r²SCAN+D4 gives TiO(SO4) (space group Cmc21) a static relative permittivity of 19.0.
r²SCAN+rVV10 gives KLiSiF₆ (space group F4̄3m) a static relative permittivity of 5.9.